Calculated properties

Within r²SCAN, YMgIr4 in F-43m is found to have an atomic volume of 17 Å^3/atom.

orthorhombic ScNb$_5$Ga$_2$Si$_2$ in Amm2 was studied in r²SCAN, where its theoretical bandgap energy equals 0.0 eV.

monoclinic BaB$_2$C$_5$ in C2 was studied in r²SCAN, where its mass per unit volume equals 3.41 g/cc, its formation energy ΔE$_{cp}$ relative to the most competing phases equals 9 meV/atom and its energy of cohesion equals 6.83 eV atom⁻¹.

LiNbPd6 in P4/mmm was studied in r²SCAN, where its atomic volume equals 15 Å^3/atom.